DFT results

According to DFT-PBEsol, In at a substitutional site in α-titanium (1-in-36 replacement) has a substitution energy E<sub>sub</sub> of -0.45 eV.
At the EAM (force field) level, a (100)-oriented surface of monoclinic Fe-Co compound Fe<sub>4</sub>Co [C2/m] (10.4 Å thick layer) shows a γ<sub>surf</sub> of 1.65 J m-2.
According to DFT-PBE, substitutional Pt on the Ru site in rhombohedral Ru-Au compound RuAu<sub>4</sub> [R-3m] (25% Pt doping, in-plane biaxial strain of +1.5%, (0001) orientation (pseudocubic {111})) has a mean density of states in a window of roughly ±0.4 eV centred on E<sub>F</sub> of 0.674 states/eV per atom, a DOS spin polarization near E<sub>F</sub> of -9.42 %, a total magnetization of the cell of 2.953 μB and a largest atomic spin magnetic moment of 0.865 μB.
According to DFT-PBEsol, a neutral Se-on-Ga antisite defect (site 4 of 4) in a sheet of ordered GaSe<sub>0.75</sub>S<sub>0.25</sub> (32 atoms per supercell) (remark: doubtful) has an ionization energy of 5.44 eV.
According to r2SCAN+SOC, orthorhombic ordered Hf<sub>0.5</sub>Ti<sub>0.5</sub>Si [Pmn2<sub>1</sub>] has a mean density of states in a window of roughly ±0.4 eV centred on E<sub>F</sub> of 0.315 states/eV per atom.
At the optB88-vdW level, a neutral O vacancy (3-fold site) in monoclinic ZrO2 [P21/c] (24-atom cell, Zr-rich) (remark: doubtful: it includes the strain energy of another functional's geometry) shows an energy of formation of 0.98 eV.
According to PBE+D3(BJ), trigonal Sn<sub>3</sub>Zr<sub>2</sub>S<sub>5</sub>Se<sub>5</sub> [P3m1] has an enthalpy of formation of -0.89 eV/atom.
At the DFT-PBEsol level, a (010)-oriented surface of orthorhombic ordered Hf<sub>0.5</sub>Zr<sub>0.5</sub>O<sub>2</sub> [Pmmn] (5.4 Å thick layer) shows a CBM depth below vacuum of 2.19 eV.
According to DFT-r2SCAN, N substituting for O in HfO2 [P42/nmc] (1 in 16) has a total magnetization of the cell of 0.999 μB.
At the DFT-PBEsol level, a (10-10) film of ScCuSi (about 11 Å thick (on the ordered crystal's own axes), with Cd for the outermost Sc) shows an E<sub>vac</sub> − E<sub>F</sub> of 4.49 eV.
According to rev-vdW-DF2, a sheet of SiMoN2H4 [Amm2] (1 layer) has an enthalpy of formation of 0.09 eV/atom.
According to PET-OMat-S (machine-learned potential), the (110) surface of W5Mo2 [C2/m] (12.9 Å film) has a γ<sub>surf</sub> of 3.34 J m-2.
According to DFT (LDA), a 2D sheet of monoclinic MoW<sub>2</sub>S<sub>4</sub>Se<sub>2</sub> [Cm] (layer count 2) (remark: doubtful) has an ionization energy of 5.83 eV.
At the LDA+SOC level, a (001)-oriented surface of fcc palladium (5.8 Å thick layer) shows a mean density of states in a window of roughly ±0.2 eV centred on E<sub>F</sub> of 2.145 states/eV per atom.
According to DFT (LDA), a neutral Al-site vacancy in tetragonal Rh-Al compound RhAl<sub>2</sub> [P4/mmm] (24 atoms per supercell) has a mean density of states in a window of roughly ±0.4 eV centred on E<sub>F</sub> of 0.358 states/eV per atom.
According to DFT-r2SCAN, monoclinic Ir<sub>3</sub>Te<sub>2</sub>Se<sub>4</sub> [Cm] has an atomic volume of 21.1 Å³/atom.